First-principles data

r2SCAN+rVV10 run on oxygen-deficient antipolar Pbca ZrO2 with cation fractions of 12.5% Gd and 6.25% Ce compensated by vacancies at 3.12% of the oxygen positions, stress-free, one quasi-random Zr26Gd4Ce2O62 cell (remark: the antipolar phase is strongly distorted) finished: effective coordination number around O = 3.4, average first-shell bond length of O = 2.170 Å
r2SCAN+rVV10 run on monoclinic (P21/c) HfO2 with Sc on 6.25% of the cation sites and Ta on 6.25% of the cation sites, stress-free, one quasi-random Hf28Sc2Ta2O64 cell finished: effective coordination number around O = 3.4, average first-shell bond length of O = 2.120 Å
r2SCAN+rVV10 run on Al-doped tetragonal (P42/nmc) Hf0.5Zr0.5O2 with Al on 6.25% of cation sites and compensating vacancies on 1.56% of O sites, clamped to the polar phase's (111) plane at 0% biaxial strain, in its own lowest orientation, one quasi-random Hf15Zr15Al2O63 cell (remark: the tetragonal cell is distorted, and is tetragonal only on average) finished: effective coordination number around O = 3.1, average first-shell bond length of O = 2.109 Å
r2SCAN+rVV10 run on Ca-doped monoclinic Hf0.5Zr0.5O2 (P21/c) with Ca on 6.25% of cation sites and charge-compensating vacancies on 3.12% of O sites, clamped to the polar phase's (001) plane at 0% biaxial strain, in its own lowest orientation, one quasi-random Hf15Zr15Ca2O62 cell finished: effective coordination number around O = 3.4, average first-shell bond length of O = 2.131 Å
r2SCAN+rVV10 run on Y-Nb co-doped m-HfO2 (P21/c), 6.25 cat% Y and 6.25 cat% Nb, clamped to the polar phase's (001) plane at 0% biaxial strain, in its own lowest orientation, one quasi-random Hf28Y2Nb2O64 cell finished: effective coordination number around O = 3.4, average first-shell bond length of O = 2.125 Å
r2SCAN+rVV10 run on tetragonal (P42/nmc) Hf0.5Zr0.5O2 with Y on 6.25% of the cation sites and compensating vacancies on 1.56% of the O sites, clamped to the polar phase's (111) plane at -3% biaxial strain, in its own lowest orientation, one quasi-random Hf15Zr15Y2O63 cell (remark: the tetragonal cell is distorted, and is tetragonal only on average) finished: effective coordination number around O = 3.3, average first-shell bond length of O = 2.132 Å
r2SCAN+rVV10 run on (Sc, Nb)-codoped t-HfO2 (P42/nmc) with dopants on 3.12% and 3.12% of cation sites, respectively, stress-free, one quasi-random Hf30ScNbO64 cell finished: effective coordination number around O = 3.2, average first-shell bond length of O = 2.130 Å
r2SCAN+rVV10 run on Gd-doped monoclinic Hf0.5Zr0.5O2 (P21/c) with Gd on 12.5% of cation sites and charge-compensating vacancies on 3.12% of O sites, clamped to the polar phase's (001) plane at +2% biaxial strain, in its own lowest orientation, one quasi-random Hf14Zr14Gd4O62 cell finished: effective coordination number around O = 3.3, average first-shell bond length of O = 2.142 Å